DFT results

HF attack on a Si(OSiH3)F2-OSiH3 cluster representing SiO2 with Si–O bond rupture in aqueous medium, 1 further explicit water, etchant at 1 mol/L, associative path / ωB97M-V/C-PCM//B3LYP-D4 (remark: this method missed its lab check) / ΔGRC relative to isolated reactants (T = 25 °C): 28.1 kJ/mol / Gibbs free energy of the first intermediate (adduct) relative to the separated reactants at 25 °C: 63.9 kJ/mol / TS2 free energy referenced to the free reactants (H-transfer step, T = 25 °C): 56.1 kJ/mol / relative Gibbs energy of the adduct INT2 (25 °C, separated reactants as zero): 35.8 kJ/mol / relative Gibbs energy of TS3 (Si-O scission, 25 °C, separated reactants = 0): 39.6 kJ/mol / Gibbs free energy change from the separated reactants to the product complex at 25 °C: 30.8 kJ/mol
butanal adsorbed on hydroxylated anatase TiO2(001), with 4.7 terminal OH per nm², coverage 0.78 × 10¹⁴ cm⁻², molecular state / RPBE-D3//r²SCAN+rVV10 (remark: not checked against measurements; the real surface's reconstruction is left out; at best metastable, as a reacted form is lower in r2SCAN+rVV10; a bond of the surface opens) / energy of adsorption, negative when adsorption is favorable: -0.50 eV
a free-standing (001) film of 6 cation layers cut from monoclinic (P21/c) HfO2, 2×1 cell, bare, doped with 2 N for O and 1 O vacancy per 53 Å² cell, dopants in the outermost cation layer / LDA on r²SCAN+rVV10 geometries (remark: the same calculation in r2SCAN+rVV10 missed its lab check) / ΔE_seg referenced to the centre of the slab (negative favours segregation): -0.905 eV per N
gas-phase electron-impact dissociative ionization Ti(O)H + e⁻ → O⁺ + TiH + 2e⁻ / ωB97M-V//ωB97X-D3(BJ) (remark: not checked against measurements) / thermodynamic threshold (T = 0 K): 20.69 eV
amorphous InGaZnO4 of low density (5.24 g/cm³), O atom (bonded to 2 In and 1 Ga; 2.87 Å from the defect) at an O vacancy holding two H (charge 0; as two H on metals; the missing O was bonded to 2 In and 2 Zn; nearest metals Zn at 2.1 Å, In at 2.2 Å, Zn at 2.6 Å, In at 3.2 Å and Ga at 3.4 Å) / DFT-r2SCAN (remark: not checked against measurements; a learned potential made the glass; includes a lasting rearrangement of the glass; with the core hole its sign may differ) / initial-state O 1s core-level binding energy shift relative to the O average in the defect-free film: 0.32 eV / initial-state O 1s core-level shift (CLS) from the same atom's binding energy in the pristine structure: 0.05 eV
ordered In0.125Al0.875N (space group Cm), substitutional As impurity at the Al site (AsAl), ordered alloy, Wyckoff position 2a, coordinated by 4 N at an average distance of 1.91 Å / DFT-HSE06 / minimum As–N interatomic distance in charge state -2: 1.99 Å / arsenic displacement from the lattice site in the -2 charge state: 0.55 Å
Ni2Si (space group Pnma), Ni self-interstitial (Ni_i) / RPBE (remark: the same calculation in r2SCAN missed its lab check on diffusion in compounds) / migration barrier along the a axis: 0.28 eV / sum of defect formation energy and migration barrier along a, stoichiometric crystal at 300 °C: 3.28 eV / migration energy along the b axis: 0.25 eV / activation energy for diffusion along b (formation + migration), stoichiometric crystal at 300 °C: 3.24 eV / migration barrier along c: 0.28 eV / c-axis diffusion activation energy Q, E_f + Em, stoichiometric composition at 300 °C: 3.28 eV
amorphous In-Ga-Zn oxide (In:Ga:Zn = 1:1:2), Ga atom (bonded to 4 O; 2.64 Å from the defect) at an O vacancy (charge +2; the missing O was bonded to 1 Ga and 2 Zn; nearest metals Zn at 1.9 Å, Zn at 2.1 Å, Ga at 2.6 Å, Ga at 3.1 Å and Zn at 3.2 Å) / DFT-r2SCAN (remark: such values missed their lab check; a learned potential made the glass) / C_Q (e²qQ/h) of ⁷¹Ga: 19.6 MHz / EFG tensor asymmetry: 0.49
polar Pca2₁ phase of HfO2 with 3.12 cat.% Co and compensating vacancies on 1.56% of O sites, 0 GPa, Hf31CoO63 quasirandom supercell, single configuration, single domain, 1-axis on the long axis, 3-axis on the polarization vector as defined from cubic fluorite / DFT-r2SCAN (remark: not checked against measurements) / elastic tensor component C44: 90 GPa / elastic tensor component C55: 84 GPa / elastic tensor component C66: 125 GPa
gas-phase EI fragmentation C6F12O + e⁻ → [CF3CFC(O)CF2CF3]⁺ (rearrangement ion) + CF3 + 2e⁻, parent molecule: perfluoro(2-methyl-3-pentanone) / ωB97M-V//ωB97X-D3(BJ) / thermodynamic threshold (T = 0 K): 13.08 eV
amorphous Ga-Zn oxide (Ga:Zn = 1:2), Ga atom (bonded to 4 O; 2.88 Å from the defect) at interstitial H (charge -1; as H on metal; nearest metals Zn at 1.6 Å, Zn at 1.8 Å, Ga at 2.8 Å, Ga at 2.9 Å and Ga at 3.1 Å) / DFT-r2SCAN (remark: not checked against measurements; a learned potential made the glass; usually not the lowest form at this charge; without the cell's charged background, about 0.2 eV higher per unit of positive charge; with the core hole its sign may differ) / initial-state Ga 1s core-level binding energy shift relative to the Ga average in the defect-free film: -0.30 eV / initial-state Ga 1s core-level shift (CLS) from the same atom's binding energy in the pristine structure: -0.06 eV
AlN(0001), with NH2 on three in four of the top Al atoms and NH3 on the rest, carrying the product of Ru(tmm)(CO)3 → Ru(tmm)(CO)2* + CO, reaction Ru(tmm)(CO)2* + H2 → Ru(tmm)(CO)2(H2) (which leaves the surface), 10 Pa gas pressure, 1.00 nm² cell / transition-state theory on r²SCAN+rVV10 (remark: not checked against measurements; the polar slab has an unscreened field; the precursor's own reaction is doubtful) / log10(net TOF / s⁻¹) at 150 °C, without competing reactions: -4.9 / log10(net TOF / s⁻¹) at 250 °C, without competing reactions: -3.1 / log10(net TOF / s⁻¹) at 350 °C, without competing reactions: -1.8 / log10(net TOF / s⁻¹) at 450 °C, without competing reactions: -0.9
one NH3 molecule on free-standing monolayer h-BN with a six-atom hole (one ring) whose 6 rim atoms each carry one H / HSE06-D3(BJ) on r²SCAN+rVV10 geometries (remark: r2SCAN+rVV10 missed its lab check on the few such cases measured; the gas bonds to the opening on its way, and may stay there; the molecule can also react with the sheet; partly strain, at r2SCAN+rVV10's lattice constant) / permeation transition-state energy relative to the gas phase: 1.35 eV / energy difference between the permeation transition state and the physisorbed state: 1.56 eV
the gas-phase reaction ReCp(CO)2(NMe3) → ReCp(CO)(NMe3) + CO / a collision-limit estimate on PBE0-D3(BJ) (remark: not checked against measurements) / upper-limit estimate of log10(k∞ / s⁻¹) at T = 200 °C: -13.2 / upper-limit estimate of log10(k∞ / s⁻¹) at T = 300 °C: -7.6 / upper-limit estimate of log10(k∞ / s⁻¹) at T = 400 °C: -3.7
single Fe adatom on monolayer WSe2, adsorption only, no surface reaction / HSE06+D3(BJ)//r²SCAN+rVV10 (remark: the same calculation in r2SCAN+rVV10 missed its lab check) / energy gain on adsorption of an isolated atom, E(slab) + E(free atom) − E(adatom/slab): 0.49 eV
clean CoSi2(111) with the surface stacking sequence Si/Co/Si, surface Si atom (bonded to 3 Co and Si, and to N of the adsorbate; 0.1 Å above the adsorbate-free surface's top heavy atom; one of 2 alike) beside intact adsorbed ZrCp(NMe2)3, surface concentration Γ = 0.91 nm⁻² / RPBE ΔSCF on r²SCAN+rVV10 geometries (remark: its lab check passed, but had no case like this) / Fermi-referenced Si 2p3/2 XPS binding energy calibrated to a single measured peak: 99.48 eV / XPS chemical shift of Si 2p3/2 from the substrate component: -0.02 eV
the reaction Me-amd* → CH3NC(CH3)NCH2* + H* on Al/Co-terminated CoAl(110), Me-amd: N,N'-dimethylacetamidinate / rev-vdW-DF2 (remark: this method missed its lab check; the program warned about an electronic state) / forward activation barrier from the adsorbed reactant: 0.37 eV
[Cu(P2O7)(H2O)4]²⁻ dianion in the aqueous phase, octahedral, doublet, ligand bound by 2 phosphoryl O; ligand, in any protonation state: pyrophosphate / B3LYP-D4/C-PCM with no outer waters / maximum harmonic frequency ω_max: 3822 cm-1
ZnTe (space group F-43m), substitutional Ta impurity at the Zn site (TaZn) / DFT-HSE06 (remark: spin-orbit coupling matters here, and is left out; less sure for a partly filled d or f shell) / donor level (+1/0) above Ev: 1.63 eV / donor level (+1/0) below Ec: 0.69 eV / acceptor level (0/-1) above Ev: 2.03 eV / acceptor level (0/-1) below Ec: 0.30 eV
ZnO (P63mc) with Nb on 6.25% of the Zn sites (2.6×10²¹ cm⁻³), periodic array of neutral dopants, at the undoped r2SCAN lattice, no spin-orbit coupling / LAK on r²SCAN geometries (remark: the same calculation in HSE06 missed its lab check; the Fermi level is uncertain) / Fermi level with the valence band maximum set to zero: 3.130 eV / upward shift of the absorption onset energy: 1.882 eV
β-phase Si3N4 (0001) surface with areal densities of 6.0 NH2/nm² and 6.0 NH/nm², band of the symmetric N-H stretch of weakly hydrogen-bonded NH2 bonded to Si (4 modes per cell) at the reacting site after the step N-H* + MoF6 → N-MoF5* + HF, supercell cross-section 1.5 nm² / DFT-PBEsol (remark: the product may have lower forms) / average bond length for the stretching mode: 1.023 Å
zincblende AlAs (space group F-43m), substitutional Hf impurity at the Al site (HfAl) / DFT-HSE06 (remark: spin-orbit coupling matters here, and is left out; less sure for a partly filled d or f shell; this method missed its lab check) / donor level (+1/0) above Ev: 1.78 eV / donor level (+1/0) below Ec: 0.30 eV
amorphous Al2O3 film surface with an areal OH density of 7.2/nm², reaction pyrrole → NC4H4* + H* (by N-H scission), simulation cell cross-section 1.11 nm² / r²SCAN+rVV10 (remark: this method missed its lab check on barriers; one patch of a glass that a learned potential made; the slab has a lower form) / energy of the transition state with respect to the separated reactants: 0.28 eV
monoclinic P21/c Hf0.5Zr0.5O2 with 6.25% cation-site Al doping and 1.56% of O sites vacant for charge compensation, in-plane cell vectors of the polar phase's (001) plane scaled by -3% biaxial strain, own orientation of lowest energy, one special quasi-random Hf15Zr15Al2O63 cell / DFT-r2SCAN (remark: not checked against measurements) / relative energy (polar Pca2_1 film = 0): -43.4 meV per formula unit
hydroxylated (101) surface of α-cristobalite SiO2, 4.9 OH nm⁻², all single silanols, reaction O-SiH2(NEt2)* + H2O + H2O → O-SiH2(OH)* + HNEt2 + H2O (co-reactant's ligand exchange; following O-H* + SiH2(NEt2)2 → O-SiH2(NEt2)* + HNEt2; the grafted Si is bonded to one O of the surface), periodic surface cell, 1.63 nm² / transition-state theory on r²SCAN+rVV10 (remark: this method missed its lab check on barriers; a higher saddle may lie on the way) / lg(k/s⁻¹), adsorbed state → TS, at 100 °C: -0.2 / lg(k/s⁻¹), adsorbed state → TS, at 200 °C: 2.1 / lg(k/s⁻¹), adsorbed state → TS, at 300 °C: 3.6 / lg(k/s⁻¹), adsorbed state → TS, at 400 °C: 4.7
Bi_5/ML-MoS2 (ML = monolayer), most stable structure that is 3D or stands on the surface / r²SCAN+rVV10 (remark: the program warned about an electronic state) / d_min(Bi-Bi) in the cluster: 3.00 Å / shortest bond length to surface S: 3.40 Å / cluster charge by Bader (QTAIM) partitioning: 0.50 e / total Hirshfeld spin moment of the cluster: 0.5 μB / energy to detach the cluster from the support with its shape held frozen (positive if bound): 1.19 eV
amorphous oxide with a metal composition of In:Ga:Zn = 5:1:6, O atom (bonded to 3 In and 1 Zn; 3.88 Å from the defect) at interstitial H (charge -1; as a hydroxyl; nearest metals Zn at 2.4 Å, Zn at 2.5 Å, In at 2.7 Å, Zn at 2.9 Å and Zn at 3.3 Å) / LAK on r²SCAN geometries (remark: such values missed their lab check; a learned potential made the glass; it may ionize in a larger cell; metals trap two of the electrons, and in HSE06 such forms are almost never as stable as charge +1; the sign means little, as η is near 1) / ¹⁷O quadrupolar coupling constant C_Q: 3.21 MHz
sublimation Ir2(C3H3N2)2(CO)4(s) → Ir2(C3H3N2)2(CO)4(g) (C3H3N2 has SMILES c1cn[n-]c1), molecular crystal, space group Pnma, 4 formula units per primitive cell, hypothetical packing copied from the Rh analogue / r²SCAN+rVV10//rev-vdW-DF2 (remark: the same calculation in rev-vdW-DF2 missed its lab check on differences between like compounds) / static energy of sublimation ΔE_sub, phonons and molecular vibrations excluded: 129.8 kJ/mol / estimated sublimation enthalpy ΔH_sub at 298 K (static ΔE_sub − 2RT): 124.9 kJ/mol
layered hexagonal (held flat) GaN with In on 50% of the cation sites, stress-free, one quasi-random Ga24In24N48 cell / DFT (LDA) (remark: not checked against measurements) / energy referenced to the wurtzite polymorph: 379.1 meV per formula unit
clean ruthenium (0001) versus OH-terminated amorphous SiO2 (4.1 OH/nm²), initial uptake of tris(dimethylamino)silane with no inhibitor, p_precursor = 10 Pa / transition-state theory on r²SCAN+rVV10 (no better than guessing on published processes) (remark: this method missed its lab check on sticking probabilities; first steps on ideal surfaces, not a film's selectivity; one patch of a glass that a learned potential made; the slab has a lower form; this approach missed its lab check on selectivity; uptake on Ru(0001) may be too high) / log10 uptake rate on Ru(0001) minus log10 uptake rate on SiO2 at 150 °C: 1.7 / log10 uptake rate on Ru(0001) minus log10 uptake rate on SiO2 at 250 °C: 2.8 / log10 uptake rate on Ru(0001) minus log10 uptake rate on SiO2 at 350 °C: 3.5
the reaction NH* → H* + N* on Ir(111) / rev-vdW-DF2 (remark: not checked against measurements) / surface reaction energy ΔE, each adsorbate in its own cell: 0.21 eV
zincblende ZnSe, substitutional Sb impurity at the Se site (SbSe), each chemical potential set to the energy per atom of the pure element / r²SCAN with HSE06 band edges (remark: not checked against measurements) / formation energy ΔEf with the Fermi level at the center of the bandgap: 2.65 eV / favoured charge state with the Fermi energy at the middle of the band gap: -1 e